DFT results

r2SCAN+rVV10 run on tetragonal Br2ORb4 (space group I4/mmm, No. 139) finished: frequency of the highest phonon mode = 327 cm-1, frequency of the uppermost LO branch as q → 0 = 302 cm-1, centroid of the phonon DOS = 93 cm-1, Debye temp. (from avg. phonon frequency) = 179 K, maximum phonon gap width Δω_max = 83 cm-1, zero-point vibrational energy = 17.4 meV/atom
DFT (r2SCAN) run on orthorhombic Cu2Se2SiTe2Zn (space group Fmm2, No. 42) finished: frequency of the highest phonon mode = 381 cm-1, frequency of the uppermost LO branch as q → 0 = 381 cm-1, centroid of the phonon DOS = 157 cm-1, Debye temp. (from avg. phonon frequency) = 301 K, maximum phonon gap width Δω_max = 142 cm-1, zero-point vibrational energy = 29.2 meV/atom
DFT (r2SCAN) run on orthorhombic Ba2CaF6 (space group Immm, No. 71) finished: frequency of the highest phonon mode = 395 cm-1, frequency of the uppermost LO branch as q → 0 = 395 cm-1, centroid of the phonon DOS = 200 cm-1, Debye temp. (from avg. phonon frequency) = 383 K, maximum phonon gap width Δω_max = 0 cm-1, zero-point vibrational energy = 37.1 meV/atom
r2SCAN+rVV10 run on orthorhombic AuBiRb2 (space group Cmcm, No. 63) finished: frequency of the highest phonon mode = 155 cm-1, frequency of the uppermost LO branch as q → 0 = 155 cm-1, centroid of the phonon DOS = 66 cm-1, Debye temp. (from avg. phonon frequency) = 126 K, maximum phonon gap width Δω_max = 25 cm-1, zero-point vibrational energy = 12.2 meV/atom
DFT (r2SCAN) run on orthorhombic ordered Cd0.5Zn0.5S (space group Pna21, No. 33) finished: frequency of the highest phonon mode = 331 cm-1, frequency of the uppermost LO branch as q → 0 = 331 cm-1, centroid of the phonon DOS = 192 cm-1, Debye temp. (from avg. phonon frequency) = 369 K, maximum phonon gap width Δω_max = 68 cm-1, zero-point vibrational energy = 35.7 meV/atom
r2SCAN+rVV10 run on monoclinic C6H16Cl2N2 (space group P21/c, No. 14) finished: frequency of the highest phonon mode = 3131 cm-1, centroid of the phonon DOS = 1318 cm-1, Debye temp. (from avg. phonon frequency) = 2528 K, maximum phonon gap width Δω_max = 1339 cm-1, zero-point vibrational energy = 245.1 meV/atom, specific heat at constant volume at 298 K = 1.10 J g⁻¹ K⁻¹
DFT (r2SCAN) run on orthorhombic BiO6Rh3 (space group Cmmm, No. 65) (remark: may be too low, without LO-TO splitting) finished: frequency of the highest phonon mode = 683 cm-1
DFT (r2SCAN) run on tetragonal Al4BaBi2O12 (space group I4/m, No. 87) finished: frequency of the highest phonon mode = 776 cm-1, frequency of the uppermost LO branch as q → 0 = 769 cm-1, centroid of the phonon DOS = 405 cm-1, Debye temp. (from avg. phonon frequency) = 777 K, maximum phonon gap width Δω_max = 0 cm-1, zero-point vibrational energy = 75.4 meV/atom
DFT (r2SCAN) run on chalcopyrite AgAlS2 (space group I-42d) finished: frequency of the highest phonon mode = 492 cm-1, frequency of the uppermost LO branch as q → 0 = 492 cm-1, centroid of the phonon DOS = 230 cm-1, Debye temp. (from avg. phonon frequency) = 442 K, maximum phonon gap width Δω_max = 40 cm-1, zero-point vibrational energy = 42.8 meV/atom
r2SCAN+U run on tetragonal CoCrO6W (space group P42nm, No. 102) finished: frequency of the highest phonon mode = 861 cm-1, centroid of the phonon DOS = 421 cm-1, Debye temp. (from avg. phonon frequency) = 807 K, maximum phonon gap width Δω_max = 73 cm-1, zero-point vibrational energy = 78.3 meV/atom, specific heat at constant volume at 298 K = 0.406 J g⁻¹ K⁻¹
DFT (r2SCAN) run on CdZn4O5 (space group I-4m2) finished: frequency of the highest phonon mode = 547 cm-1, centroid of the phonon DOS = 303 cm-1, Debye temp. (from avg. phonon frequency) = 582 K, maximum phonon gap width Δω_max = 92 cm-1, zero-point vibrational energy = 56.4 meV/atom, specific heat at constant volume at 298 K = 0.446 J g⁻¹ K⁻¹
DFT (r2SCAN) run on monoclinic CuGaSTe (space group Cc, No. 9) finished: frequency of the highest phonon mode = 346 cm-1, frequency of the uppermost LO branch as q → 0 = 346 cm-1, centroid of the phonon DOS = 169 cm-1, Debye temp. (from avg. phonon frequency) = 325 K, maximum phonon gap width Δω_max = 51 cm-1, zero-point vibrational energy = 31.5 meV/atom
DFT (r2SCAN) run on gittinsite (CaO7Si2Zr) finished: frequency of the highest phonon mode = 1103 cm-1, frequency of the uppermost LO branch as q → 0 = 1103 cm-1, centroid of the phonon DOS = 461 cm-1, Debye temp. (from avg. phonon frequency) = 885 K, maximum phonon gap width Δω_max = 148 cm-1, zero-point vibrational energy = 85.8 meV/atom
DFT (r2SCAN) run on triclinic Ca2O10Si2SnTi (space group P-1, No. 2) finished: frequency of the highest phonon mode = 1026 cm-1, frequency of the uppermost LO branch as q → 0 = 1020 cm-1, centroid of the phonon DOS = 432 cm-1, Debye temp. (from avg. phonon frequency) = 828 K, maximum phonon gap width Δω_max = 88 cm-1, zero-point vibrational energy = 80.3 meV/atom
DFT (r2SCAN) run on monoclinic AgO8PdS2 (space group C2/m, No. 12) (remark: may be too low, without LO-TO splitting) finished: frequency of the highest phonon mode = 1260 cm-1
DFT (r2SCAN) run on orthorhombic MgP2 (space group Cmce, No. 64) finished: frequency of the highest phonon mode = 464 cm-1, frequency of the uppermost LO branch as q → 0 = 464 cm-1, centroid of the phonon DOS = 255 cm-1, Debye temp. (from avg. phonon frequency) = 488 K, maximum phonon gap width Δω_max = 80 cm-1, zero-point vibrational energy = 47.3 meV/atom
DFT (r2SCAN) run on Ba2PrSbO6 (space group R-3) finished: frequency of the highest phonon mode = 735 cm-1, centroid of the phonon DOS = 282 cm-1, Debye temp. (from avg. phonon frequency) = 541 K, maximum phonon gap width Δω_max = 96 cm-1, zero-point vibrational energy = 52.5 meV/atom, specific heat at constant volume at 298 K = 0.326 J g⁻¹ K⁻¹
DFT (r2SCAN) run on tetragonal AlPt2SbZr2 (space group I-42d, No. 122) finished: frequency of the highest phonon mode = 307 cm-1, centroid of the phonon DOS = 171 cm-1, Debye temp. (from avg. phonon frequency) = 328 K, maximum phonon gap width Δω_max = 40 cm-1, zero-point vibrational energy = 31.8 meV/atom, specific heat at constant volume at 298 K = 0.195 J g⁻¹ K⁻¹
DFT (r2SCAN) run on triclinic ordered Ga1.5Al0.5O3 (space group P-1, No. 2) finished: frequency of the highest phonon mode = 823 cm-1, frequency of the uppermost LO branch as q → 0 = 816 cm-1, centroid of the phonon DOS = 419 cm-1, Debye temp. (from avg. phonon frequency) = 804 K, maximum phonon gap width Δω_max = 0 cm-1, zero-point vibrational energy = 78.0 meV/atom
DFT (r2SCAN) run on tetragonal Br2Cu2O5Te2 (space group P-4, No. 81) finished: frequency of the highest phonon mode = 768 cm-1, frequency of the uppermost LO branch as q → 0 = 762 cm-1, centroid of the phonon DOS = 277 cm-1, Debye temp. (from avg. phonon frequency) = 531 K, maximum phonon gap width Δω_max = 97 cm-1, zero-point vibrational energy = 51.5 meV/atom
r2SCAN+U run on rhombohedral ordered In0.5Al0.5CrO3 (space group R3, No. 146) finished: frequency of the highest phonon mode = 712 cm-1, frequency of the uppermost LO branch as q → 0 = 705 cm-1, centroid of the phonon DOS = 415 cm-1, Debye temp. (from avg. phonon frequency) = 796 K, maximum phonon gap width Δω_max = 16 cm-1, zero-point vibrational energy = 77.1 meV/atom
r2SCAN+U run on triclinic As2Co2O8Sr (space group P-1, No. 2) finished: frequency of the highest phonon mode = 911 cm-1, frequency of the uppermost LO branch as q → 0 = 911 cm-1, centroid of the phonon DOS = 370 cm-1, Debye temp. (from avg. phonon frequency) = 710 K, maximum phonon gap width Δω_max = 191 cm-1, zero-point vibrational energy = 68.8 meV/atom
DFT (r2SCAN) run on Sr2AgPtO6 (space group P21/c) (remark: may be too low, without LO-TO splitting) finished: frequency of the highest phonon mode = 577 cm-1
DFT (r2SCAN) run on half-Heusler BiRhZr finished: frequency of the highest phonon mode = 226 cm-1, frequency of the uppermost LO branch as q → 0 = 226 cm-1, centroid of the phonon DOS = 146 cm-1, Debye temp. (from avg. phonon frequency) = 280 K, maximum phonon gap width Δω_max = 20 cm-1, zero-point vibrational energy = 27.1 meV/atom
r2SCAN+rVV10 run on monoclinic NiAu2(NH3)2(CN)4 (space group C2/c, No. 15) finished: frequency of the highest phonon mode = 3559 cm-1, centroid of the phonon DOS = 886 cm-1, Debye temp. (from avg. phonon frequency) = 1699 K, maximum phonon gap width Δω_max = 1198 cm-1, zero-point vibrational energy = 164.7 meV/atom, specific heat at constant volume at 298 K = 0.482 J g⁻¹ K⁻¹
r2SCAN+rVV10 run on tetragonal Bi2MgSn (space group I-42d, No. 122) (remark: may be too low, without LO-TO splitting) finished: frequency of the highest phonon mode = 241 cm-1
r2SCAN+rVV10 run on monoclinic AlInTe3 (space group Cc, No. 9) finished: frequency of the highest phonon mode = 363 cm-1, frequency of the uppermost LO branch as q → 0 = 362 cm-1, centroid of the phonon DOS = 138 cm-1, Debye temp. (from avg. phonon frequency) = 264 K, maximum phonon gap width Δω_max = 64 cm-1, zero-point vibrational energy = 25.6 meV/atom
r2SCAN+rVV10 run on orthorhombic CuInTe2 (space group Pmn21, No. 31) (remark: may be too low, without LO-TO splitting) finished: frequency of the highest phonon mode = 194 cm-1
DFT (r2SCAN) run on CdSiN2 (space group I-42d) finished: frequency of the highest phonon mode = 1004 cm-1, frequency of the uppermost LO branch as q → 0 = 1004 cm-1, centroid of the phonon DOS = 465 cm-1, Debye temp. (from avg. phonon frequency) = 892 K, maximum phonon gap width Δω_max = 119 cm-1, zero-point vibrational energy = 86.5 meV/atom
DFT (r2SCAN) run on Y2HfO5 (space group Cmcm) finished: frequency of the highest phonon mode = 771 cm-1, frequency of the uppermost LO branch as q → 0 = 771 cm-1, centroid of the phonon DOS = 334 cm-1, Debye temp. (from avg. phonon frequency) = 640 K, maximum phonon gap width Δω_max = 13 cm-1, zero-point vibrational energy = 62.0 meV/atom
DFT (r2SCAN) run on Na4MgGe2Se6 (space group C2) finished: frequency of the highest phonon mode = 323 cm-1, frequency of the uppermost LO branch as q → 0 = 323 cm-1, centroid of the phonon DOS = 146 cm-1, Debye temp. (from avg. phonon frequency) = 280 K, maximum phonon gap width Δω_max = 28 cm-1, zero-point vibrational energy = 27.1 meV/atom
DFT (r2SCAN) run on orthorhombic AuLa2O4 (space group Cmce, No. 64) (remark: has imaginary modes; may be too low, without LO-TO splitting) finished: frequency of the highest phonon mode = 525 cm-1